First-principles data

compound  system  theory  remark  E<sub>seg</sub> at the most favorable segregation site, relative to a substitutional site in bulk Mo (negative if bound) [eV]
Ta at the Σ19 (116)[1-10] symmetric tilt grain boundary in bcc Mo  one solute atom per 0.61 nm²  RPBE  the same calculation in r2SCAN missed its lab check  -0.20